| Formula | Symmetry | Case | Functional | Result |
|---|---|---|---|---|
| hexagonal InGaO3 | P63/mmc | (10-12) surface | r2SCAN | surface energy 1.4 J m⁻² |
| HoNiSb₂ (holmium nickel antimonide) | P4/nmm | - | r2SCAN, from the optical spectrum | ω_p,intra 4.36 eV |
| Cu₂ZnSiTe₃S | Cm | - | r2SCANh | theoretical E_g^dir 1.30 eV; theoretical band gap with SOC 1.07 eV; mass density 5.46 g/cm3; energy relative to competing phases 36 meV/atom |
| Ga₂SiTe | I4̄2d | temperature: 300, bands: hse06, carriers: electrons, doping: 19 | AMSET without the carriers' screening of phonons (r2SCAN's bands fitted to HSE06's, with spin-orbit coupling) | electron mobility at 300 K (AMSET) 230 cm²/Vs; electron drift mobility along the second-best axis at T = 300 K from AMSET 285 cm²/Vs; relative contribution of polar optical phonons to electron scattering in the pure crystal at 300 K 87 %; polar optical phonon scattering rate of electrons in the pure crystal at 300 K 16.0 per ps; AMSET carrier mobility at an n-type doping level of 10¹⁹ cm⁻³ and T = 300 K 126 cm²/Vs; σ (AMSET, n_e = 10¹⁹ cm⁻³, T = 300 K) 202 S/cm |